First-principles data

Neutral V_Mo in α-MoCl3 (space group No. 12) (32-atom simulation cell) was studied in rVV10, where its mean outward shift of the defect site's first shell of neighbours equals 0.018 Å and its largest shift of a host atom equals 0.220 Å.

Within DFT-LDA, neutral V_Ru (next to 4 Al and 4 Ru) in Ru3Al (space group No. 225) (32-atom simulation cell) is found to have a mean outward shift of the defect site's first shell of neighbours of -0.204 Å and a largest shift of a host atom of 0.269 Å.